Q: What does transition-state theory on rev-vdW-DF2//r²SCAN+rVV10 give for (cyclopentadienyl)tris(dimethylamido)zirconium adsorbed on a full inhibitor layer of butanethiol (bound by BuSH + OH* → C4H9S* + H2O; 3.3 per nm²), less one molecule per cell, on amorphous HfO2 with 6.7 OH per nm² (1.19 nm² cell) (remark: not checked against measurements; one patch of a glass that a learned potential made; with estimated vibrations)?
A: The k$_B$ T² d ln k$_{des}$/dT for molecular desorption at 250 °C is 0.80 eV, the log10 of the rate constant for non-dissociative desorption in s⁻¹ at 150 °C is 9.5, the log10 of the rate constant for non-dissociative desorption in s⁻¹ at 250 °C is 11.3 and the log10 of the rate constant for non-dissociative desorption in s⁻¹ at 350 °C is 12.6.

Q: What does r²SCAN+rVV10 give for tris(methylcyclopentadienyl)yttrium adsorbed on a full inhibitor layer of aniline (bound by aniline → C6H6N* + ½ H2; 4.5 per nm²), less one molecule per cell, on pristine TiN(100) (1.78 nm² cell)?
A: The shortest H(molecule)–H(inhibitor) distance is 2.16 Å, the z(Y, precursor) − z(top heavy atom, undisturbed layer) is 2.6 Å and the net Bader charge of the adsorbed molecule is -0.01 e.

Task: estimate the transition-state theory on r²SCAN+rVV10 result for the reaction RuCpEt(CO)2 → Ru(C5H5)Et(CO)* + CO (RuCpEt(CO)2 = dicarbonyl(cyclopentadienyl)(ethyl)ruthenium) at a full inhibitor layer of bis(dimethylamino)dimethylsilane (bound by SiMe2(NMe2)2 + H* → SiC4H12N* + C2H7N; 2.1 per nm²), less one molecule per cell, on OH-terminated amorphous SiO$_2$ (4.1 OH nm⁻²) (1.45 nm² cell, gas at 10 Pa) (remark: not checked against measurements; a product has no bond to the surface, and might desorb; from a constrained structure, not a true saddle; one patch of a glass that a learned potential made; the reference layer relaxed to a lower form; the slab has a lower form; with estimated vibrations).
Answer: log10 of the site-normalized net reaction rate in s⁻¹ at 150 °C, with competing channels neglected -23.9, log10 of the site-normalized net reaction rate in s⁻¹ at 250 °C, with competing channels neglected -19.5 and log10 of the site-normalized net reaction rate in s⁻¹ at 350 °C, with competing channels neglected -16.5